Computed values

Task: estimate the LDA result for the (110) surface of Zr3Fe2Cu (space group P4/mmm) (4.4 Å film) (remark: doubtful: it includes the strain energy of another functional's geometry).
Answer: surface energy σ 1.81 J/m2

Q: What does PET-OMat-S (machine-learned potential) give for the hafnium indium nitride Hf$_2$InN (space group R3m)?
A: The enthalpy of formation is -1.04 eV per atom.

Q: What does PET-OMat-S (machine-learned potential) give for a phosphorus atom occupying a germanium lattice site in rubidium cadmium germanide Rb$_2$CdGe (space group Cmcm) (1-in-8 replacement)?
A: The substitutional energy is -0.43 eV.

Task: estimate the rVV10 result for a neutral arsenic vacancy in cubic AlAs (supercell size: 54 atoms) (remark: doubtful: the moment doesn't fit the electron count, so bands are partly filled on this k-mesh).
Answer: net spin magnetisation per cell 0.743 μ_B and largest atomic spin magnetic moment 0.031 μ_B

Task: estimate the SG4 result for ZrZnAgCuSe$_4$ (space group C2).
Answer: volume per atom 23.9 A^3/atom

Task: estimate the WC result for the (111) facet of iron arsenide Fe$_3$As (space group Pm$\bar{3}$m) (slab thickness = 8.3 Å).
Answer: net spin moment 1.68 μB/atom

Q: What does HSE give for the (110) facet of rubidium rhodium hydride Rb$_3$RhH$_6$ (space group Fm$\bar{3}$m) (slab thickness = 9.1 Å)?
A: The film thickness (nucleus to nucleus) is 8.367 angstrom and the smallest interatomic separation is 1.640 angstrom.

Q: What does vdW-DF-cx give for the (100) surface of YZrAs (space group P4/nmm) (6.1 Å film) (remark: doubtful: it includes the strain energy of another functional's geometry)?
A: The surface energy σ is 1.70 J/m2.

Task: estimate the r2SCAN+SOC result for the (100) facet of lanthanum antimonide La$_2$Sb (space group P4/nmm) (slab thickness = 9.2 Å) (remark: doubtful: it includes the strain energy of another functional's geometry).
Answer: surface energy σ 0.85 J/m2

Task: estimate the MS1 result for the (001) facet of rhodium bismuth selenide RhBiSe (space group P2$_1$3) (slab thickness = 6.3 Å).
Answer: workfunction 4.35 eV

Q: What does GGA-PBEsol give for the Pu-Ru compound PuRu (space group Pm$\bar{3}$m) (remark: doubtful)?
A: The density of states N(E) averaged over approximately E$_F$ ± 0.2 eV is 2.462 states/eV per atom, the average band velocity magnitude at E$_F$ is 1.650 10⁵ m/s, the spin polarization near the Fermi level is 79.66 % and the largest atomic spin magnetic moment is 4.729 μ_B.

Task: estimate the GGA-PBEsol result for a manganese atom occupying a ruthenium lattice site in hexagonal perovskite Ru$_2$Ba$_3$NaO$_9$ (1-in-4 replacement) (remark: not the ground state).
Answer: net spin magnetisation per cell 9 μ_B and largest atomic spin magnetic moment 1.740 μ_B

Q: What does LDA give for Cs$_4$H$_2$FBr (space group Pmmm)?
A: The frequency of the highest optical mode at Γ in the computed cell is 669.9 cm^-1.

Task: estimate the MACE-MPA-0 (machine-learned potential) result for Ga$_2$In$_2$Ca$_4$PN$_3$ (space group I4mm).
Answer: enthalpy of formation -0.59 eV per atom

Q: What does HSE give for a rhenium atom occupying a titanium lattice site in rocksalt TiN (1-in-16 replacement)?
A: The density of states N(E) averaged over approximately E$_F$ ± 0.4 eV is 0.333 states/eV per atom.

Task: estimate the r²SCAN result for Li3Ca2Sc3 (space group Amm2).
Answer: B$_0$ 26 GPa

Task: estimate the HSE12 result for a mercury atom occupying a cadmium lattice site (site 2 of 2) in ordered Cd$_{0.75}$Zn$_{0.25}$S (space group P$\bar{4}$m2) (1-in-12 replacement).
Answer: theoretical widest gap in the density of states around E$_F$ 2.456 eV and theoretical ε(lowest unoccupied) − ε(highest occupied) 2.456 eV

Q: What does r2SCAN+D3(BJ) give for the (11-20) surface of Hf2Ta2CN3 (space group P-3m1) (7.7 Å film)?
A: The surface energy σ is 3.31 J/m2.

Task: estimate the r²SCAN result for the (001) facet of La-Ni-In compound LaNi$_4$In$_6$ (space group I$\bar{4}$2m) (slab thickness = 9.5 Å).
Answer: surface energy σ 1.30 J/m2

Task: estimate the TM result for a tantalum atom occupying an yttrium lattice site in Y-Ir compound YIr$_2$ (space group P6$_3$/mmc) (doped with 8.33% tantalum).
Answer: density of states N(E) averaged over approximately E$_F$ ± 0.4 eV 0.676 states/eV per atom

Q: What does LDA give for the (001) surface of Fe4B3 (space group C2/c) (11.1 Å film)?
A: The theoretical energy gap is 0.00 eV.

Task: estimate the BLYP result for a neutral sulfur-on-antimony antisite (site 3 of 4) in a sheet of ordered Sb$_2$S$_{0.5}$Te$_{2.5}$ (supercell size: 20 atoms) (remark: doubtful).
Answer: workfunction 4.66 eV

Task: estimate the r2SCAN+D3(BJ) result for an atomically thin sheet of VNICl$_3$ (space group P$\bar{1}$) (2-layer-thick film).
Answer: E$_{vac}$ − E$_{VBM}$ 6.84 eV

Task: estimate the HISS result for a Bi$_2$Sr$_2$O$_2$S$_3$(010) slab (space group C2/m) (slab thickness = 4.0 Å).
Answer: theoretical energy gap 4.01 eV

Task: estimate the r²SCAN result for ordered MgSe$_{0.5}$Te$_{0.5}$ (space group P3m1).
Answer: C$_{44}$ 13.52 GPa, Poisson's ratio from the Hill-averaged bulk and shear moduli 0.340, polycrystalline longitudinal sound velocity 4.211 km s⁻¹, transverse sound velocity v$_t$ of the polycrystalline aggregate 2.071 km s⁻¹ and Debye characteristic temperature from elastic data 223.4 K

Task: estimate the r2SCAN+D3(BJ)-ATM result for P substituting for S (site 3 of 5) in Zr2Sn3S5Se5 (space group P3m1) (1 in 15).
Answer: substitutional energy 2.91 eV

Q: What does GGA-PBEsol give for the (100) surface of Rb2PdSe2 (space group Immm) (7.6 Å film)?
A: The CBM depth below vacuum is 2.55 eV.

Q: What does GGA-PBEsol give for the (100) facet of neodymium cobalt silicide NdCoSi$_3$ (space group I4mm) (slab thickness = 6.1 Å)?
A: The workfunction is 4.07 eV.

Q: What does HSE06+D3(BJ) give for a neutral tellurium vacancy in copper telluride Cu$_2$Te (space group C2/m) (supercell size: 24 atoms)?
A: The density of states N(E) averaged over approximately E$_F$ ± 0.4 eV is 0.196 states/eV per atom.

Task: estimate the MACE-MPA-0 (machine-learned potential) result for Si substituting for Sn in SnGe3 (space group R-3m) (1 in 8).
Answer: substitutional energy 0.09 eV

Task: estimate the r2SCAN+rVV10 result for the (110) facet of Y-Pd-Ni-In compound YPdNiIn (space group F$\bar{4}$3m) (slab thickness = 7.0 Å).
Answer: workfunction 3.76 eV

Task: estimate the rVV10 result for MoWRe<sub>2</sub>S<sub>4</sub>Te<sub>4</sub> (space group Cm).
Answer: volume per atom 22.5 A^3/atom